{"formula": "cubic lanthanum aluminium oxide", "sg": "Pm-3m", "xc": "r²SCAN", "median optical transition energy [eV]": 9.509}
{"formula": "Ti3Pb", "sg": "Pm-3n", "xc": "r²SCAN", "remark": "doubtful: the cells may be in different spin or electronic states, so their differences needn't come from the stated change", "average volume per atom [Å3/atom]": 18.8}
{"formula": "VCo3", "sg": "Pm-3m", "xc": "r²SCAN", "density of states N(E) averaged over approximately EF ± 0.4 eV [states/eV per atom]": 0.815}
{"formula": "BaSrMg2Co2Ga4", "sg": "P4/mmm", "case": "2 + 2 superlattice", "xc": "r²SCAN", "heat of formation [eV/atom]": -0.24}
{"formula": "RbCsKCu3P2", "sg": "R-3m", "case": "(2+2) SL", "xc": "PBEsol", "remark": "doubtful", "average electronic part of the relative permittivity": 7.299, "zero-frequency electronic refractive index (directional average)": 2.702}
{"formula": "HfZrNi2Ge4", "sg": "P4mm", "xc": "r2SCAN+rVV10", "average volume per atom [Å3/atom]": 15.8}
{"formula": "Ti2PdIrSiGe", "sg": "P21", "case": "(2+2) SL", "xc": "HSE06", "average volume per atom [Å3/atom]": 14.8}
{"formula": "FeCoGaGe", "sg": "P4/mmm", "case": "(2+2) SL", "xc": "PBEsol+DMFT", "maximum dynamically screened moment of a d shell in the paramagnetic state [Bohr magnetons]": 0.247, "max. d-shell μ_inst [Bohr magnetons]": 1.696, "ratio of the quasiparticle effective mass to the band mass": 1.497}
{"formula": "Ti4ZnGaN2", "sg": "P-6m2", "case": "(1+1) SL", "xc": "r²SCAN", "density of states N(E) averaged over approximately EF ± 0.4 eV [states/eV per atom]": 0.424}
{"formula": "GePbC", "sg": "I41md", "xc": "MACE-MPA-0 (machine-learned potential)", "remark": "doubtful: it relaxed to a cell whose proportions differ from the given one's by over 8%", "average volume per atom [Å3/atom]": 19.7}
{"formula": "Au2In2Sb", "sg": "P-3m1", "xc": "revTPSS", "density of states N(E) averaged over approximately EF ± 0.4 eV [states/eV per atom]": 0.398}
{"formula": "GaAlO2", "sg": "R-3m", "xc": "RPA@r2SCAN", "heat of formation [eV/atom]": -2.45}